{"formula": "alpha-quartz SiO₂", "case": "defect pair of O-site S and O-site S, charge-state-specific ground-state geometry", "xc": "HSE06", "remark": "depends on the cell's size; not checked against measurements", "pressure dependence of the (+2/+1) level above E_V, d(E_T − E_V)/dP [meV/GPa]": 90, "pressure coefficient of the (+2/+1) transition level relative to the conduction band, as depth below the CBM [meV/GPa]": 15}
{"formula": "rhombohedral LaAlO₃", "case": "defect pair of Al-site Mg and a vacancy on the O sublattice, charge-state-specific ground-state geometry", "xc": "HSE06", "remark": "rough, as the host's stress is far from linear; not checked against measurements", "pressure dependence of the (0/-1) level above E_V, d(E_T − E_V)/dP [meV/GPa]": 2, "pressure coefficient of the (0/-1) transition level relative to the conduction band, as depth below the CBM [meV/GPa]": -11}